DFT results

## HfTiSi4 (Amm2, no. 38), biaxial ε∥ = -0.5%, (010) plane
GGA-PBE results
volume: 15.3 Å³ per atom

## rhenium ditelluride (ReTe2), nanosheet
GGA-PBEsol results
work function: 3.86 eV

## MnBO3 (R-3, no. 148)
LAK results
remark: doubtful: it includes the strain energy of another functional's geometry
formation energy: -2.36 eV per atom

## RuO2 (Pa-3)
LDA results
bulk modulus: 339 GPa
expt.: bulk modulus 399 GPa (cubic Pa-3)